Computed values

We ran DFT-PBEsol on CaGeP2O8 in C2/c, No. 15 and found that its formation energy is -2.43 eV/atom.
We ran MS-PBEl on CeMnNiGe2 in I-4m2 (remark: doubtful) and found that its volume is 17.3 Å³ per atom.